First-principles data

YPSe4 [P-1], at 0.5 GPa / TASK / calculated band gap 2.07 eV
NaSrP [P-62m] / GW (G0W0 from PBEsol) / calculated band gap 2.10 eV
orthorhombic ZnGeN2 / HSE12s / calculated band gap 3.50 eV; vs experiment: band gap = 3.3 eV (orthorhombic)
Ge2SSeTe2 [C2], lattice parameters set to Sn2SSeTe2 values / B1WC / calculated band gap 1.17 eV
In3PS3 [Cm], lattice parameters set to In3AsS3 values / M06-SX / calculated band gap 1.59 eV
TaVWRu [P4mm], -4.5% [110] uniaxial strain, lateral dimensions fixed / hybrid DFT (HSE06) / calculated band gap 0.00 eV
3R-TaS2 [R3m], -2% biaxial strain in the (0001) plane / r²SCAN+D3(BJ) / calculated band gap 0.00 eV
YInCO [P63mc] / hybrid DFT (HSE06) / calculated band gap 1.99 eV
BaCaZnCd [F-43m] / r²SCAN+rVV10 / calculated band gap 0.00 eV
CaAuF5 [P-1], -0.5% biaxial strain in the (001) plane / vdW-DF-cx / calculated band gap 2.44 eV
rock-salt VC [Fm-3m], shear strain of +2.25% between the [110] and [001] directions / rVV10 / calculated band gap 0.00 eV; vs experiment: unstrained VC (NaCl type, Fm-3m): band gap = 0 eV (a metal, no gap)
RuSn2 [I4/mcm], ε_biax = +2% in the (110) plane / DFT-LDA / calculated band gap 0.00 eV
Sc3Ru2Cu [P4/mmm], lattice parameters set to Ti3Ru2Cu values / hybrid DFT (HSE06) / calculated band gap 0.00 eV
TiCo5S6 [P-31m] / PBEsol+SOC / calculated band gap 0.00 eV
Ni2CuIn [I4/mmm] / N12 / calculated band gap 0.00 eV
K2CuBr [Cmcm] / DFT (r2SCAN) / calculated band gap 0.00 eV